Within PBE+D3(BJ), Au1 Ga1 S2 [R3m] is found to have a formation enthalpy of -0.31 eV atom⁻¹.
Within PBE, the (010) surface of IrCu5Al4 [C2/m] (8.0 Å film) is found to have a density of electronic states g(E) within roughly 0.2 eV on either side of the Fermi level of 0.434 states/eV per atom.
As2 O1 Si2 [Cmc2₁] was studied in MACE-MPA-0 (machine-learned potential), where its formation enthalpy equals -0.73 eV atom⁻¹.
A (110) slab of Au1 Pb1 Y1 [F4̄3m] (7.1 Å thin film) was studied in PBEsol, where its mean nearest-neighbour distance equals 2.897 angstrom, its height difference between the highest and lowest nuclei in the film equals 5.344 angstrom and its closest atom–atom distance equals 2.825 angstrom.
Within SCAN, InTe [P-6m2] is found to have a hole effective mass (harmonic mean over directions) of 0.148 m₀. Experimentally, InTe (tetragonal, I4/mcm) has a hole mass of 0.26 m_e.
A (110) slab of cubic boron arsenide (6.8 Å thin film) was studied in PBE, where its ionisation energy equals 5.16 eV.
Within r²SCAN, Sc1 Si1 Zn1 [P6̄m2] is found to have a length of lattice vector a of 4.127 angstrom and a c of 3.332 angstrom.
A sheet of γ-GaSe [R3m] (1 layer) was studied in r2SCAN+D3(BJ), where its hole effective mass (harmonic mean over directions) equals 2.926 m₀.
A neutral La vacancy in LaYCu2Sb4 [P4mm] (32-atom cell) was studied in PBEsol, where its density of electronic states g(E) within roughly 0.4 eV on either side of the Fermi level equals 0.359 states/eV per atom.
Within PBE, a (110) slab of Cu2 N2 Sr1 [P2/m] (12.5 Å thin film) is found to have a specific surface energy of -0.05 J/m2.
ordered Zr₀.₅Ti₀.₅GeO₄ [Immm] was studied in HSE06+D3(BJ), where its calculated band gap equals 3.11 eV.
Cd5 Pb1 S5 Te1 [Cm] was studied in PBEsol, where its cell volume per atom equals 27.1 Å^3/atom.
Within LDA, a (001) slab of lead iodide [P4₂/mnm] (9.5 Å thin film) is found to have an ionisation energy of 6.19 eV.
Within PBE+D3(BJ), a sheet of W2SSe3 [P2/m] (2 layers) (remark: doubtful) is found to have a conduction-band effective mass of 0.55 m₀.
Sb6 Se2 Te7 [C2/m] was studied in rev-vdW-DF2, where its cell volume per atom equals 31.6 Å^3/atom.
Within r²SCAN, lead at the antimony position in a sheet of Sb1 Sc1 Se1 Te2 (substituted fraction x = 1/7) (remark: doubtful) is found to have a work function φ of 5.30 eV.